Computed values

Al2Cu (I4/mmm) | DFT-HSE06 | density of states within about 0.2 eV of the Fermi level 0.274 states/eV per atom | mean Fermi velocity 14.09 10⁵ m/s | energy relative to the I4/mcm structure 60.43 meV/atom
ZrGeSi4N8 (I-4, #82) | DFT-HSE06 | calculated smallest direct gap 4.013 eV
NiCo (Pmma, #51), at 5 GPa | DFT (LDA) | net moment 1.13 μB per atom [expt.: NiCo (Fm-3m) at ambient pressure: saturation moment per atom = 1.2 μB (extrapolated to 0 K and infinite field, magnetic induction)]
thortveitite-type Mn2As2O7, spins alternating (100) planes | optPBE-vdW | largest spin moment on one atom 4.462 μB